Computed values

Compound	Symmetry	Method	Volume [Å3/atom]
Ag2CdPbS2Se2	Fmm2	HSE06 hybrid DFT	27.2